Computed values

* FeRh2Al8, (001) surface slab, about 11 Å thick (on the ordered crystal's own axes), with Ga for the outermost Al: HSE total magnetic moment per atom 0.1 μB per atom
* IrCo4Ag3(11-20) slab (P3m1), 4.0 Å film: HSE total magnetic moment per atom 1.1 μB per atom
* Fe5Ga (C2/m), (100) surface, 6.9 Å film: HSE total magnetic moment per atom 2.5 μB per atom
* Fe5Sn(10-10) slab (P-3m1), 10.6 Å film: HSE total magnetic moment per atom 2.4 μB per atom
* ZrNbMn2(110) slab (P4/mmm), 4.3 Å film: PBEsol+SOC total magnetic moment per atom 0.7 μB per atom
* HfRhCoGa (F-43m): MS0 total magnetic moment per atom 0.3 μB per atom
* TmCo2Ge2 (I4/mmm): LDA+U total magnetic moment per atom 0.4 μB per atom
* ZrCoNiIn (F-43m): LDA total magnetic moment per atom 0.1 μB per atom
* NiPt(11-20) slab (P3m1), 8.0 Å film: MGGAC total magnetic moment per atom 0.7 μB per atom
* NbPd8, (100) surface slab, about 8 Å thick ({110} on the underlying cubic axes), with Ni for the outermost Pd: HSE total magnetic moment per atom 0.3 μB per atom
* YScCr2O8(100) slab (I-4m2), 10.4 Å film: LDA total magnetic moment per atom 0.2 μB per atom
* Ni5Ge(100) slab (Cmmm), 7.1 Å film: r²SCAN total magnetic moment per atom 0.3 μB per atom
* Fe2Co2Ni (I4mm): r²SCAN total magnetic moment per atom 2.0 μB per atom
* Rb2TiF5 (Immm): r²SCAN+D3(BJ)-ATM total magnetic moment per atom 0.1 μB per atom
* Ni12AlAgCu2 (P-1): HISS total magnetic moment per atom 0.7 μB per atom
* Zr2TaFe(110) slab (P4mm), 6.6 Å film: HSE total magnetic moment per atom 0.1 μB per atom